Computed values

Pt at the (11-21)[1-100] symmetric tilt grain boundary of hcp Ru (one solute per 0.84 nm² of GB, occupying the Ru site that is most compressed) was studied in r²SCAN (remark: this method missed its lab check), where its energy change on moving the solute from a substitutional site in bulk Ru to the segregation site equals -0.02 eV.